Simulation summary

We ran r2SCAN on Ti2Co [I4/mmm] (+2.4% uniaxial strain along [110], other dimensions held) and found that its density of states within about 0.2 eV of the Fermi level is 0.781 states/eV per atom, its mean Fermi velocity is 3.313 10⁵ m/s, its spin polarisation near the Fermi level is 4.55 %, its largest spin moment on one atom is 1.299 μB, its energy relative to the unstrained cell is 4.784 meV/atom and its uniaxial stress, positive in tension is 5.281 GPa.
We ran MACE-MPA-0 (machine-learned potential) on Ir4Mn [R-3m] (remark: not the ground state) and found that its elastic constant C44 is 136.1 GPa, its Poisson's ratio (Hill average) is 0.276, its longitudinal speed of sound in a polycrystal is 5.140 km/s, its transverse speed of sound in a polycrystal is 2.857 km/s and its elastic Debye temperature is 392.9 K.